Simulation summary

1. CH₃ adsorbed on the clean Ru(0001) surface, coverage 0.99 per nm², intact: r2SCAN+rVV10 (remark: this method missed its lab check) binding energy to the surface (negative if bound) -2.44 eV
2. F2 adsorbed on α-cristobalite SiO2(101) with 2.4 OSiMe3 and 2.4 OH per nm², coverage 0.61 per nm², intact: r2SCAN+rVV10 (remark: not checked against measurements; one of several forms of this termination; at best metastable, as a reacted form is lower in r2SCAN+rVV10) binding energy to the surface (negative if bound) -0.26 eV
3. Al(CH₃)₃ on F-precovered Mo(110) (10.7 F/nm²), 1.12 nm² cell: r2SCAN+rVV10//rev-vdW-DF2 (remark: the same calculation in rev-vdW-DF2 missed its lab check on clean surfaces; the layer rearranges into a higher form than its reference, and a lower one may exist; the layer has a lower arrangement that the search missed) ΔE_ads (negative for stable adsorption) -1.80 eV
4. SOCl₂ adsorption on OH- and H-covered Si(100)-2×1, one OH and one H per dimer, all OH on the same side of the row, coverage 0.85 per nm², intact: HSE06-D3//r2SCAN+rVV10 (remark: not checked against measurements; at best metastable, as a reacted form is lower in r2SCAN+rVV10) binding energy to the surface (negative if bound) -0.59 eV
5. AsCl₃/hydroxylated α-Al₂O₃(0001), bridging OH density 15.3 nm⁻², coverage 0.73 per nm², intact: r2SCAN+rVV10 (remark: not checked against measurements) binding energy to the surface (negative if bound) -0.80 eV
6. ZrCl4 adsorbed on bare β-Ga2O3(010), coverage 0.73 per nm², intact: ωB97M-V//r2SCAN+rVV10 (remark: not checked against measurements; the surface is metastable, as it has a lower form; at best metastable, as a reacted form is lower in r2SCAN+rVV10; a bond of the surface opens) binding energy to the surface (negative if bound) -4.01 eV
7. SiI3OC(CH3)(CHC(CH3)(O)) adsorbed on Ru/Si-terminated CsCl-type RuSi(110): r2SCAN+rVV10//rev-vdW-DF2 (remark: the same calculation in rev-vdW-DF2 missed its lab check; a lower, chelated state may have been missed) ΔE_ads (negative for stable adsorption) -1.76 eV, formation energy, gas references CH₄, H₂O, SiH₄, HI and H₂ 1.73 eV
8. TaF₅ on an amorphous HfO₂ film surface with [OH] = 6.7 nm⁻², coverage 0.84 per nm², intact: RPBE-D3//r2SCAN+rVV10 (remark: not checked against measurements; one small patch, and a learned potential made the glass; counts from the monomer, though the vapour can be largely dimers) binding energy to the surface (negative if bound) -1.50 eV
9. CHF3 adsorbed on β-Si3N4(0001) with 6.0 OH and 6.0 NH per nm², coverage 0.67 per nm², intact: r2SCAN+rVV10 (remark: not checked against measurements; the surface is metastable, as it has a lower form) binding energy to the surface (negative if bound) -0.36 eV
10. H₂O on O-precovered Ir(111) (5.8 O/nm²), 1.03 nm² cell: r2SCAN+rVV10//rev-vdW-DF2 (remark: the same calculation in rev-vdW-DF2 missed its lab check on clean surfaces) ΔE_ads (negative for stable adsorption) -0.98 eV, change in adsorption energy relative to the clean surface (positive = weaker binding) -0.29 eV
11. SiCl₄ on bare tetragonal rutile TiO₂(110), coverage 0.87 per nm², intact: HSE06-D3//r2SCAN+rVV10 (remark: not checked against measurements; depends on the slab's thickness; at best metastable, as a reacted form is lower in r2SCAN+rVV10) binding energy to the surface (negative if bound) -0.93 eV
12. MoO₂Cl₂ adsorbed on the clean Al(111) surface, coverage 0.91 per nm², intact: r2SCAN+rVV10 (remark: this method missed its lab check; partly dissociated, with a bond stretched by over 18%; at best metastable, as a reacted form is lower in r2SCAN+rVV10) binding energy to the surface (negative if bound) -2.31 eV